Calculated properties

Crystal  System  Theory  Remark  Thermochemical onset at 0 K [eV]
gas-phase electron–InCl2Br collision process yielding the InClBr⁺ fragment ion, a neutral Cl atom and 2 free electrons  -  CCSD(T)//ωB97X-D3(BJ)  not checked against measurements  11.62
gas-phase dissociative ionization e⁻ + Si(NMe2)(OH) → Si(OH)⁺ + NMe2 + 2 e⁻  -  CCSD(T)//ωB97X-D3(BJ)  not checked against measurements  10.69
gas-phase dissociative ionization e⁻ + SiF3(NHtBu) → SiF3⁺ + NHtBu + 2 e⁻  -  B2GP-PLYP-D3(BJ)//ωB97X-D3(BJ)  not checked against measurements  13.96
gas-phase ion-pair formation e⁻ + SiMe2Et → SiMe2⁻ + C2H5⁺ + e⁻  -  B2GP-PLYP-D3(BJ)//ωB97X-D3(BJ)  not checked against measurements  10.19
the gas-phase dissociative electron attachment e⁻ + TeOF3 → TeF3⁻ + O  -  B2GP-PLYP-D3(BJ)//ωB97X-D3(BJ)  not checked against measurements  -0.16
the gas-phase dissociative ionization e⁻ + ZnMe(CF3) → ZnMe + CF3⁺ + 2 e⁻  -  PBE0-D3(BJ)//ωB97X-D3(BJ)  not checked against measurements  12.11
electron-induced loss of a singly charged chlorine cation from gas-phase ClNO leaving neutral NO and 2 free electrons  -  r²SCAN-D4//ωB97X-D3(BJ)  not checked against measurements  14.93
gas-phase dissociative electron attachment e⁻ + SbCl2(NHMe) → SbCl2⁻ + NHMe  -  PBE0-D3(BJ)//ωB97X-D3(BJ)  not checked against measurements; a ground state's spin is unsure  0.74
dissociative electron ionisation of isolated Mo(C4H6)(CO)3 (products: Mo(C4H6)(CO)2, CO⁺, 2 e⁻)  ligand: butadiene  B2GP-PLYP-D3(BJ)//ωB97X-D3(BJ)  not checked against measurements  15.99
the gas-phase ion-pair formation e⁻ + InCl(NMe2)2 → InCl(NMe2)⁺ (as loosely held pieces) + NMe2⁻ + e⁻  -  ωB97M-V//ωB97X-D3(BJ)  not checked against measurements  7.06
gas-phase dissociative ionization e⁻ + In(MeCp)Me2 → In(MeCp)Me⁺ + CH3 + 2 e⁻  -  r²SCAN-D4//ωB97X-D3(BJ)  not checked against measurements  8.10
gas-phase dissociative electron attachment e⁻ + GaH2(NEt2) → GaH2⁻ + NEt2  -  B2GP-PLYP-D3(BJ)//ωB97X-D3(BJ)  not checked against measurements  2.41